{"compound": "Ca5Ag2Al", "space_group": "Fmmm", "system": "neutral Al vacancy, 32-atom cell", "method": "MGGAC", "electronic density of states near the Fermi level (within about 0.4 eV) [states/eV per atom]": 0.628}
{"compound": "Cu₄MnNiGe₂S₈", "space_group": "No. 38", "method": "optPBE-vdW", "electronic density of states near the Fermi level (within about 0.4 eV) [states/eV per atom]": 0.408, "degree of spin polarisation around E_F [%]": 1.63, "max. atomic spin moment m_s [μ_B]": 3.981}